First-principles data

paratellurite (tellurium(IV) oxide), copper in an interstitial position (Cu$_{\mathrm{i}}$)
functional: DD-RSH-CAM
remark: a lower state may be missing; this method missed its lab check
lowest thermodynamically stable charge state: -1 e

the gas-phase oxidative addition Ir(acac)(CO)2 + SiH2Cl2 → Ir(SiH2Cl)(acac)Cl(CO)2, acac: acetylacetonate
functional: ωB97X-D3(BJ)
r_Si–Cl (broken bond, product geometry): 3.05 Å
Si–Cl Mayer bond order in the product (broken bond): 0.11
new Ir–Si bond length in the product: 2.35 Å
Mayer's bond order for the new iridium-silicon bond in the reaction product: 0.86
new Ir–Cl bond length in the product: 2.34 Å
Mayer's bond order for the new iridium-chlorine bond in the reaction product: 0.74

β-Si$_{3}$N$_{4}$ (0001) facet functionalized with NH$_{2}$ at 6.0/nm² and NH at 6.0/nm², surface N atom (bonded to 2 H and Si, and to Al of the adsorbate; donating an H bond to N; level with the adsorbate-free surface's top heavy atom) beside intact adsorbed AlMe2(OiPr), at a coverage of 0.67/nm²
functional: r2SCAN+rVV10
shortest N–H bond length: 1.02 Å
longest N–H bond length: 1.03 Å
r(N-Si): 1.79 Å
N–Al bond length to the adsorbate: 1.99 Å
H···N hydrogen-bond length (as donor): 1.97 Å

Al-doped rutile TiO$_{2}$ with 2 Al replacing Ti and 1 O vacancy per 8 formula units, lowest arrangement found, (110) film strained 50% of the way to the lattice of RuO2, space group Cm, the ideal rutile cell's axes a ≤ b, single domain at 0 K and fixed strain
functional: LDA
remark: the same calculation in r2SCAN+rVV10 missed its lab check; undoped rutile TiO2 comes out much too soft
Tr(ε$_{static}$)/3: 52.3
static k value in the film thickness direction: 34.1
static dielectric constant along a: 32.4
static κ along the b axis: 32.4
static k value in the c direction: 92.3

reaction Ti(CH3CH(CH3)O)4(NH2)* → Ti(CH3CH(CH3)O)4* + NH2* on N/Ti-terminated TiN(100)
functional: RPBE//rev-vdW-DF2
remark: this method puts whole depositions too far uphill
energy change of the surface reaction, each species adsorbed on its own: 0.42 eV

subsurface interstitial H under the Ir(111) surface, 1.7 H atoms/nm², most stable site 2.15 to 4.3 Å deep
functional: rev-vdW-DF2
lowest of the three H normal-mode frequencies in a rigid host: 618 cm^-1
H local vibrational mode (LVM) frequency, middle of three, host frozen: 644 cm^-1
H local vibrational mode (LVM) frequency, highest of three, host frozen: 653 cm^-1

loss of one H atom from adsorbed CH$_{2}$N to the Ru(0001) surface, leaving HCN* and H*
functional: rev-vdW-DF2
remark: this method missed its lab check
E$_{TS}$ − E$_{IS}$, with the adsorbed reactant as initial state: 0.99 eV

p(2×1)-O/Mo(110) (0.5 ML, threefold hollow), C atom (in CH3; bonded to 3 H, and to 2 Mo of the surface) of reacted InMe3 (split into CH3In (on Mo) and 2 × CH3 (on Mo)), at a coverage of 0.89/nm²
functional: r2SCAN+rVV10
remark: other products may be lower
r(C-H): 1.10 Å
distance from C to the nearest surface Mo atom: 2.26 Å
largest C(adsorbate)–Mo(surface) bond distance: 2.48 Å
vertical distance above the highest heavy atom of the adsorbate-free surface: 0.9 Å

bare W(110) surface, reaction MoO2(acac)2 → C10H13MoO6* + H* (by C-H scission; MoO2(acac)2 = bis(acetylacetonato)dioxomolybdenum), supercell area of 1.48 nm²
functional: RPBE//r2SCAN+rVV10
remark: r2SCAN+rVV10 missed its lab check on barriers; other bonds change too; the adsorbed molecule has a nearly broken bond
energy barrier with respect to the adsorbed state: 0.15 eV

gas-phase reaction HfCl4 + cyclo[OSiH2OSiH2OSiH2OSiH2] → Hf(OSiH2OSiH2OSiH2OSiH2Cl)Cl3, second reactant: a molecular model of a siloxane ring of four Si; surface modeled: silica
functional: ωB97X-D3(BJ)
remark: the new group bends back onto the metal, which a surface may not allow
partial charge on the product's hafnium atom (Hirshfeld scheme): 0.68 e
Hirshfeld (stockholder) charge on the silicon atom at the site of reaction in the product: 0.40 e

indium gallium oxide (amorphous, 1 In per 1 Ga), O atom (bonded to 3 In; 2.88 Å from the defect) at an O vacancy (charge 0; the missing O was bonded to 4 In; nearest metals In at 1.7 Å, In at 2.1 Å, In at 2.5 Å, In at 2.6 Å and Ga at 3.8 Å)
functional: LAK on r2SCAN geometries
remark: such values missed their lab check; a learned potential made the glass; includes a lasting rearrangement of the glass
¹⁷O QCC (C_Q): 3.78 MHz

gaseous TaO2F, name: fluorodioxotantalum
functional: binary-encounter-Bethe (BEB) theory on Hartree-Fock orbitals with an ωB97M-V threshold
remark: not checked against measurements; Hartree-Fock's electronic state may differ from DFT's
electron-impact TICS at 12 eV: 0.0788 Å²
electron-impact TICS at 15 eV: 0.527 Å²
electron-impact TICS at 20 eV: 1.94 Å²
electron-impact TICS at 30 eV: 4.27 Å²
electron-impact TICS at 50 eV: 6.49 Å²
electron-impact TICS at 70 eV: 7.35 Å²

the gas-phase dissociation Hf(tBu)(OMe)3 → Hf(tBu)(OMe)2 + OCH3
functional: B2GP-PLYP-D3(BJ)//ωB97X-D3(BJ)
remark: not checked against measurements
bond dissociation energy D_0: 5.47 eV

GeH$_{4}$ adsorbed on the amorphous SiO$_{2}$ surface carrying 4.1 OH per square nanometre, molecular adsorption, coverage 0.69 nm⁻²
functional: r2SCAN+rVV10
remark: this method missed its lab check; one small patch, and a learned potential made the glass; the surface is metastable, as it has a lower form
electronic adsorption energy ΔE$_{ads}$, exothermic negative: -0.33 eV

formation of SiH$_{3}$SiH$_{2}$* and HI* from Si$_{2}$H$_{6}$* and I* on the silicon-terminated TiSi(210) surface (indexed with b < c < a)
functional: optB88-vdW//rev-vdW-DF2
remark: the same calculation in rev-vdW-DF2 missed its lab check; an adsorbate has partly split; the barrier may be far too high, as the path may not begin at the reactant's lowest pose; only an estimate, as no saddle converged
energy barrier measured from the isolated adsorbed reactants: 2.03 eV

amorphous HfO2 with 6.7 OH per nm², intact adsorbed SiMe3(NMe2), coverage 0.84 per nm²
functional: r2SCAN on r2SCAN+rVV10 geometries
remark: one small patch, and a learned potential made the glass
adsorbate-induced vacuum level shift relative to the adsorbate-free surface: -0.32 eV